Compound	Symmetry	System	Functional	Remark	Result
BBr3 adsorbed on Mo(110)	-	-	rev-vdW-DF2	some starts fell apart, so it may be short-lived	zero-point energy change on adsorption 0.01 eV; net Bader charge on the adsorbate -0.13 e; work function change on adsorption (one adsorbate per 1.12 nm²) -0.64 eV; highest harmonic wavenumber of the adsorbate 797 cm-1
silicon (Si)	Fd-3m, No. 227	compression ∥ [111], all other σij = 0	DFT-r2SCAN	-	distance between the Si-Si neighbours that the load stretches most (at 10% compressive strain) 2.338 Å; distance between the Si-Si neighbours that the load stretches most (at 12% compressive strain) 2.336 Å; distance between the Si-Si neighbours that the load stretches most (at 14% compressive strain) 2.333 Å; distance between the Si-Si neighbours that the load stretches most (at 16% compressive strain) 2.332 Å; distance between the Si-Si neighbours that the load stretches most (at 18% compressive strain) 2.332 Å; distance between the Si-Si neighbours that the load stretches most (at 19.4% compressive strain) 2.334 Å
(101) face of alpha-cristobalite SiO2 carrying 4.9 hydroxyls per square nanometre as single silanols	-	C atom (in C16H41HfN4; bonded to 2 H, N and C; one of 8 alike) of reacted Hf(NEt2)4 (turned into C16H41HfN4 (with H from the slab, on O)), θ = 0.61 nm⁻²	PBEsol ΔSCF on r2SCAN+rVV10 geometries	its lab check passed, but had no case like this; other products may be lower	core-level C 1s binding energy (from the vacuum level of the adsorbate-free surface, calibrated to one measured line) 290.38 eV
O_i in amorphous InGaZnO4	-	at a site where it rests at charge 0 as a peroxide ion, with O bonded to Ga at 1.91 Å, Ga at 2.08 Å, and O bonded to Zn at 2.00 Å, In at 2.17 Å, Fermi level at the conduction band minimum, against ½O2	DFT-r2SCAN	a learned potential made the glass; not checked against measurements, and a related check on crystals missed; one site in one model	formation energy (charge 0) 0.87 eV
gas-phase dissociative ionization e⁻ + Rh(EtCp)(cod) → Rh(EtCp)⁺ + cod + 2 e⁻	-	cod: 1,5-cyclooctadiene	PBE0-D3(BJ)//ωB97X-D3(BJ)	not checked against measurements	thermochemical threshold energy at 0 K 9.94 eV
ruthenium (Ru)	P6_3/mmc, No. 194	Al_Ru + H_i defect complex, 96-site cell, d_pair = 4.28 Å, 1 host neighbor in common, CN(H–Ru) = 6	DFT-r2SCAN	not checked against measurements	binding energy (positive if they attract) -0.003 eV
β-Si3N4(0001) surface with 6.0 NH2/nm² and 6.0 NH/nm²	-	reaction N-InMe2* + NH3 → N-InMe(NH2)* + CH4 (co-reactant's ligand exchange; following N-H* + InMe3 → N-InMe2* + CH4; the grafted In is bonded to one N and two NH2 of the surface), surface cell area 1.50 nm²	RPBE//r2SCAN+rVV10	r2SCAN+rVV10 missed its lab check on barriers	activation barrier (from the adsorbed state) 1.43 eV; transition-state energy (relative to the separated reactants) 1.35 eV; reverse barrier (from the adsorbed products) 1.83 eV
a-HfO2 (6.7 OH/nm²)	-	(cyclopentadienyl)tris(dimethylamido)hafnium adsorbed on a full inhibitor layer of hexanethiol (bound by HexSH + OH* → C6H13S* + H2O; 4.2 per nm²), 1.19 nm² surface unit cell	rev-vdW-DF2//r2SCAN+rVV10	not checked against measurements; one patch of a glass that a learned potential made	molecular adsorption energy (negative if bound) -0.64 eV
amorphous In-Ga-O with In:Ga = 1:2	-	In atom (bonded to 5 O; to 6 O without the defect; 3.72 Å from the defect) at an O vacancy (charge +2; the missing O was bonded to 4 In; nearest metals In at 2.0 Å, In at 2.2 Å, In at 2.5 Å, Ga at 3.2 Å and In at 3.5 Å)	LAK on r2SCAN geometries	such values missed their lab check, which had only other elements; a learned potential made the glass; includes a lasting rearrangement of the glass	quadrupole coupling C_Q of ¹¹⁵In -407 MHz